First-principles data

Crystal  Symmetry  System  Functional  Total energy with respect to the R3 configuration with 46% unlike-atom pairs [meV/atom]
Mg2HfGeO6  R3, No. 146  R3 ordering, 100% unlike pairs  HSE06  -0.426
ordered Sn0.5Si1.5O3  R3, No. 146  R3 ordering, 54% unlike pairs  rev-vdW-DF2  -475.6